Computed values

Q: What does HSE06 give for oxygen vacancy near the a-La₂O₃/a-SiO₂ interface (a-La₂O₃ side, 4.0 Å from interface 2, site with 4 La nearest neighbors) (remark: one site in one model; the glass itself may hold the carrier; the defect moves or rebonds away from this site; not converged with the cell's size; a lower structure may be missing; this method missed its lab check)?
A: The E_t − E_v (+2/0), a-La₂O₃ is 4.28 eV, the E_CBM(a-La₂O₃) − ε(+2/0) is 0.44 eV, the E_t − E_v (+2/0), a-SiO₂ is 6.38 eV and the E_CBM(a-SiO₂) − ε(+2/0) is 1.09 eV.